Simulation summary

Formula & Symmetry & Case & Functional & Remark & Result \\
\hline
K2PbBr6 & P4/mnc & - & LAK & doubtful & hole conductivity effective mass (directional harmonic mean) 1.349 mₑ \\
hexagonal-diamond Ge & P63/mmc & +1.2% biaxial strain in the (0001) plane & hybrid DFT (HSE06) & - & calculated smallest direct gap 0.172 eV \\
GaBP2 & P3m1 & - & DFT-PBEsol & - & lowest Γ-point phonon frequency excluding acoustic modes (imaginary reported as negative) 114.6 cm^-1 \\
monoclinic N2 Sc1 Y1 & C2/m, #12 & - & revPBE & - & ΔHf -1.62 eV per atom \\